Calculated properties

Be$_2$C$_3$Ti$_2$ in R$\bar{3}$m, (0001) slab; PET-MAD, on a structure that it relaxed and DFT didn't; adsorption energy of Cl by a learned potential, which relaxed the structure -0.82 eV; adsorption energy of OH by a learned potential, which relaxed the structure -0.26 eV; adsorption energy of Cl less that of OH by a learned potential, which relaxed the structure -0.57 eV
CoBe in Pm-3m, (110) surface; PET-MAD, on a structure that it relaxed and DFT didn't; adsorption energy of Cl by a learned potential, which relaxed the structure -1.53 eV; adsorption energy of OH by a learned potential, which relaxed the structure -1.39 eV; adsorption energy of Cl less that of OH by a learned potential, which relaxed the structure -0.15 eV